Si(100)-2×1 surface with one OH and one H per dimer and all OH groups aligned on one side of the row, reaction O-H* + ZrCl4 → O-ZrCl3* + HCl (first ligand exchange), lateral cell size 1.18 nm² by HSE06-D3(BJ)//r2SCAN+rVV10 (remark: its k-points omit Γ, so the gap may be too wide) -> theoretical gap of the thin slab with its surface states (before the step) 1.99 eV, highest occupied level of the slab (before the step, relative to vacuum) -5.25 eV, lowest unoccupied level of the slab (before the step, relative to vacuum) -3.26 eV, theoretical gap of the thin slab with its surface states (at the transition state) 1.99 eV, theoretical gap of the thin slab with its surface states (after the step, with any gaseous product gone) 1.99 eV, highest occupied level of the slab (after the step, with any gaseous product gone, relative to vacuum) -6.27 eV